Computed values

r2SCAN-D4//ωB97X-D3(BJ) run on the gas-phase dissociative electron attachment e⁻ + TiCl2(NEt2) → TiCl(NEt2) + Cl⁻ (remark: not checked against measurements) finished: thermochemical reaction threshold ΔE(0 K) = 1.34 eV
HSE06//r2SCAN+rVV10 run on H-passivated Si(110) slab, one H per top Si atom, with 2.4 HF per square nanometre adsorbed on it, removal of one surface atom as SiF3(g), surface unit cell of 1.25 nm² (remark: not checked against measurements; a rebuilt layer, which a real surface needn't reach; an upper bound) finished: energy cost of removal at the easiest site found, with any ligands abstracted from the surface = 2.91 eV
r2SCAN+rVV10//PBE0-D3(BJ) run on gas-phase reaction CH3CH(OH)CH2NCH2 → CH3C(CH2)OH + CH2NH (remark: not checked against measurements) finished: heat of reaction, ΔH, at 298 K = 66.4 kJ mol⁻¹
r2SCAN on r2SCAN+rVV10 geometries run on unsupported (001) slab of rutile TiO2 (space group P42/mnm) containing 16 cation layers, zero adsorbate coverage (remark: not checked against measurements) finished: E_surf (mean of both faces) = 1.47 J/m², size of the vacuum-level shift from one face to the other = 0.01 eV